When tetragonal BiLaO<sub>2</sub>Br<sub>2</sub> (P4mm, #99) is calculated with r2SCAN, the directionally averaged hole effective mass (harmonic mean) is 1.369 m₀.

We ran PBEsol on orthorhombic V<sub>2</sub>HfTaN<sub>4</sub> (Pmm2, #25) (keeping the TaNbV<sub>2</sub>N<sub>4</sub> lattice) and found that its electron-phonon interaction constant lambda is 0.286 and its electronic mean free path at T = 300 K is 4.666 nm.

We ran GAM on orthorhombic Mg<sub>2</sub>GeO<sub>4</sub> (Imma, #74) and found that its computed minimum direct energy gap is 3.036 eV. When Mg2GeO4 (spinel, Fd-3m) is measured, the optical gap is 5.1 eV (film, spectroscopic ellipsometry).

When Al5P3AsSb (R3m) is calculated with r2SCAN, the directionally averaged hole effective mass (harmonic mean) is 0.294 m₀.